When La on Hf's site in monoclinic HfO2 (P21/c) (charge -1, atom: Hf with 7 O at 2.04 to 2.26 Å, 3.4 Å from the defect) is calculated with PBEsol ΔSCF on r²SCAN geometries (remark: such values missed their lab check, which had only other elements; the frozen core may make Hf's shifts 10 to 20% too large), the Hf 4f core-level shift relative to the perfect crystal is -0.34 eV.
We ran PBEsol ΔSCF on HSE06 geometries on a Hf atom (bonded to 8 O at 2.07 to 2.44 Å; 1.1 Å into the orthorhombic HfO2 from the interface) in a stack of (100)-oriented orthorhombic HfO2 on amorphous SiO2 (remark: atoms' shifts narrowly missed their lab check; one small model of the interface; the frozen core made Hf's shifts 21% too large in test molecules) and found that its Hf 4f core-level shift (CLS) from the average BE inside the orthorhombic HfO2 layer is 0.39 eV, its initial-state part of the Hf 4f shift (relative to the mean line inside the orthorhombic HfO2) is 0.31 eV and its final-state (screening) part of the Hf 4f shift (relative to the mean line inside the orthorhombic HfO2) is 0.08 eV.
We ran HSE06 ΔSCF on a Hf atom (bonded to 5 O at 1.99 to 2.22 Å; 2.0 Å from the defect's centre; 2.6 Å into the amorphous HfO2 from the interface) at an O vacancy (charge +1; spin moment 1 μB; 0.9 Å into the amorphous HfO2 from the interface) in a stack of HfO2 layer on the (001) surface of silicon (remark: atoms' shifts narrowly missed their lab check; one small model of the interface; the mean of any spin-split line; includes a move of the unpaired electrons, which photoemission may not show; the frozen core made Hf's shifts 21% too large in test molecules) and found that its Hf 4f core-level shift with respect to the mean binding energy in the interior of a-HfO2 without the defect is 0.05 eV.
When C on O's site next to N on O's site in HfZrO4 (Pc) (polar orthorhombic phase, Hf and Zr in alternate (001) planes, charge +3, on the O site with 2 Hf at 2.04 to 2.13 Å and 1 Zr at 2.17 Å and the O site with 2 Hf at 2.13 to 2.25 Å and 2 Zr at 2.13 to 2.26 Å, atom: Hf with 5 O at 2.05 to 2.14 Å, 1 N at 2.22 Å and 1 C at 2.32 Å, 2.2 Å from the defect) is calculated with r²SCAN ΔSCF (remark: such values missed their lab check, which had only other elements; the frozen core may make Hf's shifts 10 to 20% too large), the Hf 4f core-level shift relative to the perfect crystal is 0.08 eV, the initial-state term of ΔE_B(Hf 4f) (defective minus perfect crystal) is 0.17 eV and the final-state relaxation contribution to the Hf 4f BE shift from the perfect-lattice value is -0.09 eV.
We ran LAK ΔSCF on r²SCAN geometries on a Hf atom (bonded to 6 O at 2.03 to 2.38 Å and 1 Cl at 2.64 Å; bonded to the added Cl; 3.5 Å into the amorphous HfO2 from the electrode's outer plane) at interstitial Cl (2.3 Å into the amorphous HfO2 from the electrode's outer plane) in a stack of amorphous HfO2 between TiN(001) electrodes with 5.2 more O per nm² (remark: atoms' shifts narrowly missed their lab check; one small model of the interface; the stack has a lower, rebuilt form; includes a wider rearrangement of the stack; the frozen core made Hf's shifts 21% too large in test molecules) and found that its change in the same atom's Hf 4f binding energy on introducing the defect is -0.34 eV.
When a Hf atom (bonded to 6 O at 1.98 to 2.22 Å; 2.3 Å from the defect's centre; 3.7 Å into the amorphous HfO2 from the interface) at an O vacancy (charge +2; 4.1 Å into the amorphous HfO2 from the interface) in a stack of amorphous Al2O3 capped with amorphous HfO2 is calculated with HSE06 ΔSCF (remark: atoms' shifts narrowly missed their lab check; one small model of the interface; the frozen core made Hf's shifts 21% too large in test molecules), the Hf 4f core-level shift with respect to the mean binding energy in the interior of a-HfO2 without the defect is 0.58 eV.
When a Hf atom (bonded to 7 O at 2.04 to 2.23 Å; 6.2 Å from the defect's centre; 4.0 Å into the orthorhombic Hf0.5Zr0.5O2 from the interface) at interstitial H (charge +1; 2.2 Å into the orthorhombic Hf0.5Zr0.5O2 from the interface) in a stack of (100)-oriented orthorhombic Hf0.5Zr0.5O2 on amorphous SiO2 is calculated with PBEsol ΔSCF on HSE06 geometries (remark: atoms' shifts narrowly missed their lab check; one small model of the interface; the alloy is an ordered stand-in; the frozen core made Hf's shifts 21% too large in test molecules), the change in the same atom's Hf 4f binding energy on introducing the defect is 0.10 eV, the initial-state Hf 4f binding energy shift relative to the same atom in the defect-free structure is 0.11 eV and the final-state component of the Hf 4f CLS vs. the same atom in the defect-free cell is -0.01 eV.
When a Hf atom (bonded to 7 O at 2.06 to 2.76 Å; 4.0 Å into the amorphous HfO2 from the electrode's outer plane) in a stack of metal-insulator-metal structure with Pt(111) electrodes and an amorphous HfO2 dielectric is calculated with r²SCAN ΔSCF (remark: atoms' shifts narrowly missed their lab check; one small model of the interface; the stack has a lower, rebuilt form; the shift's zero is unsure by a few tenths of an eV; the frozen core made Hf's shifts 21% too large in test molecules), the ΔE_B(Hf 4f) relative to the a-HfO2 average taken 3–5.5 Å from the metal electrode is -0.01 eV.
When a Hf atom (bonded to 6 O at 2.02 to 2.29 Å; 2.2 Å from the defect's centre; 5.0 Å into the amorphous HfO2 from the interface) at an O vacancy (charge +2; 5.8 Å into the amorphous HfO2 from the interface) in a stack of amorphous InGa3Zn2O8 capped with amorphous HfO2 is calculated with r²SCAN ΔSCF on HSE06 geometries (remark: atoms' shifts narrowly missed their lab check; one small model of the interface; the frozen core made Hf's shifts 21% too large in test molecules), the Hf 4f core-level shift with respect to the mean binding energy in the interior of a-HfO2 without the defect is 0.18 eV.
We ran r²SCAN ΔSCF on HSE06 geometries on a Hf atom (bonded to 7 O at 2.07 to 2.34 Å; 3.8 Å into the amorphous HfO2 from the interface) in a stack of HfO2 film on the In-terminated InP(001) substrate (remark: atoms' shifts narrowly missed their lab check; one small model of the interface; the frozen core made Hf's shifts 21% too large in test molecules) and found that its ΔE_B(Hf 4f) referenced to the average line position inside the a-HfO2 layer is 0.38 eV.